WC predicts that AgYLaSr (space group P4mm) (remark: doubtful: it includes the strain energy of another functional's geometry) has an enthalpy of formation of -0.11 eV atom⁻¹. HSE06 predicts that PtCo2Ti (space group P4/mmm) (remark: doubtful: it includes the strain energy of another functional's geometry) has an enthalpy of formation of -0.63 eV atom⁻¹. In the lab, LiAlO2 (phase not stated) shows a formation enthalpy of -1190 kJ/mol (298 K). HSE06 predicts that LiAlO2 (space group Pna21) has an enthalpy of formation of -2.84 eV atom⁻¹. AM05 gives In2Pt3W (space group P4/mmm) an enthalpy of formation of -0.27 eV atom⁻¹. PBEsol gives CoVSi (space group P-62m) an enthalpy of formation of -0.60 eV atom⁻¹. LDA gives SnHgBe2Te4 (space group P3m1) (remark: doubtful: it includes the strain energy of another functional's geometry) an enthalpy of formation of -0.11 eV atom⁻¹. HSE06 gives cubic antiperovskite Sr3GeO (space group Pm-3m) an enthalpy of formation of -1.45 eV atom⁻¹. optB88-vdW predicts that ZrTaCGe (space group P-6m2) has an enthalpy of formation of -0.71 eV atom⁻¹. PBEsol predicts that SnPb5Si2 (space group I-4) has an enthalpy of formation of 0.36 eV atom⁻¹. r2SCAN+rVV10 predicts that Cu2TaMg (space group Fm-3m) (remark: doubtful: it includes the strain energy of another functional's geometry) has an enthalpy of formation of 0.14 eV atom⁻¹. PBEsol predicts that Zn2IrSc (space group I4/mmm) has an enthalpy of formation of -0.54 eV atom⁻¹. r2SCAN gives PbGe3O8 (space group R-3) an enthalpy of formation of -1.44 eV atom⁻¹. optB86b-vdW gives ordered WNbGe0.5Si3.5 (space group P4mm) an enthalpy of formation of -0.34 eV atom⁻¹. RPA@r2SCAN gives W4Ta (space group I4/m) an enthalpy of formation of -0.06 eV atom⁻¹. r2SCAN gives Ga2AlInN2As2 (space group Pm) an enthalpy of formation of -0.44 eV atom⁻¹. PET-MAD-S 1.6 (machine-learned potential) gives Sc4N3 (space group Pm-3m) an enthalpy of formation of -1.89 eV atom⁻¹. SevenNet-0+D3(BJ) (machine-learned potential) gives ordered AgAlSe0.5S1.5 (space group C2) an enthalpy of formation of -0.76 eV atom⁻¹. PBEsol predicts that Ga2Te2Se (space group I41md) has an enthalpy of formation of -0.31 eV atom⁻¹. LDA gives Pd2ScZn2 (space group C2/m) an enthalpy of formation of -0.65 eV atom⁻¹. LDA predicts that LiGaSTe (space group Cc) (remark: doubtful: it includes the strain energy of another functional's geometry) has an enthalpy of formation of -0.82 eV atom⁻¹. SCAN+rVV10 gives InYNa2I6 (space group R3) an enthalpy of formation of -1.50 eV atom⁻¹. AM05 predicts that BiTeF (space group R-3m) (remark: doubtful: it includes the strain energy of another functional's geometry) has an enthalpy of formation of -1.09 eV atom⁻¹. SCAN gives LiAgBiAsO6 (space group R3) (remark: doubtful: it includes the strain energy of another functional's geometry) an enthalpy of formation of -1.15 eV atom⁻¹. HSE06 gives AuNiBa2As2 (space group P-6m2) (remark: doubtful: it includes the strain energy of another functional's geometry) an enthalpy of formation of -0.89 eV atom⁻¹. PBEsol gives GaK2H5 (space group P4/mmm) an enthalpy of formation of -0.14 eV atom⁻¹. r2SCAN gives Ga3SbN3As (space group P3m1) an enthalpy of formation of -0.32 eV atom⁻¹. PBEsol predicts that ordered Sr2Sn0.5Ge0.5O4 (space group C2/m) has an enthalpy of formation of -2.51 eV atom⁻¹. rVV10 gives Ga2Zn2S5 (space group P-3m1) an enthalpy of formation of -0.74 eV atom⁻¹. PBEsol+D3 predicts that HgCd5Te6 (space group P3m1) (remark: doubtful: it includes the strain energy of another functional's geometry) has an enthalpy of formation of -0.27 eV atom⁻¹. r2SCAN predicts that InBSb2 (space group P-4m2) has an enthalpy of formation of 0.28 eV atom⁻¹. SCAN+rVV10 predicts that ordered K0.5Na0.5F (space group R-3m) has an enthalpy of formation of -2.63 eV atom⁻¹. r2SCAN+rVV10 predicts that ordered BaZn2Al0.5Ga0.5Sn (space group Amm2) has an enthalpy of formation of -0.41 eV atom⁻¹.